The (010) surface of Hf3P (Cmcm) (15.4 Å film) was studied in r²SCAN+SOC, where its density of states N(E) averaged over approximately E$_F$ ± 0.2 eV equals 0.826 states/eV per atom.